Calculated properties

| crystal | symmetry | case | functional | electron work function [eV] |
|---|---|---|---|---|
| (110) Cu3 Mn1 surface | Pm-3m | terminated by 2 Cu, with MnCu beneath | DFT (r2SCAN) | 4.57 |
| (10-11) Cs1 K2 surface | P63/mmc | terminated by 2 K, with K beneath | DFT (r2SCAN) | 2.23 |
| (010) monoclinic CaFeO3 surface | - | terminated by 2 O, with Ca beneath | DFT (r2SCAN) | 5.80 |
| HfNbGaC | P-3m1 | (10-11) surface, ending in Hf over C | DFT (r2SCAN) | 3.72 |
| (100) Al4 Nb2 Y1 surface | I4/mmm | terminated by 2 Al, with YNb2 beneath | DFT (r2SCAN) | 4.41 |
| Ba4SrCa4 | I4/mmm | (100) surface, ending in Ba2Sr over 2 Ca | DFT (r2SCAN) | 2.41 |
| (10-11) D019 Ti3In surface | - | terminated by 2 Ti, with TiIn beneath | DFT (r2SCAN) | 3.56 |
| (110) C4 Sc1 Ta4 surface | I4/m | terminated by half a layer of Sc, with TaC beneath | DFT (r2SCAN) | 3.02 |
| Yb2MnS4 | Fd-3m | (110) surface, ending in 0.5 S (out of YbS2) over YbMnS2 | DFT (r2SCAN) | 6.32 |
| (110) Cd1 Ni4 Yb1 surface | F-43m | terminated by 2 Ni, with YbNi2Cd beneath | DFT (r2SCAN) | 4.04 |
| CsCl-type LiHg | Pm-3m | (111) surface, ending in Hg over Li | DFT (r2SCAN) | 3.81 |
| (11-20) As1 Te3 V3 surface | P63/m | Te-terminated, with Te, VTe and V beneath | DFT (r2SCAN) | 5.22 |